DFT results

AlCuZr2 [#225]
functional: PBE
total magnetic moment per atom: 0.0 Bohr magnetons per atom

LaPtAuCd2 [I4mm]
functional: r²SCAN
total magnetic moment per atom: 0.0 Bohr magnetons per atom

Ni6SnSe2 [I4mm]
functional: r²SCAN
remark: the magnetic order is undecided
total magnetic moment per atom: 0.0 Bohr magnetons per atom

Hg2NiLa [#63]
functional: r²SCAN
total magnetic moment per atom: 0.0 Bohr magnetons per atom

SnB2O3F2 [P31m]
functional: PBE
total magnetic moment per atom: 0.0 Bohr magnetons per atom

Cs2SiCl4 [Cm]
functional: r²SCAN
total magnetic moment per atom: 0.0 Bohr magnetons per atom

Cu2KS2 [#164]
functional: r²SCAN
total magnetic moment per atom: 0.0 Bohr magnetons per atom

SnZnBaS4 [#82]
functional: vdW-DF-cx
total magnetic moment per atom: 0.0 Bohr magnetons per atom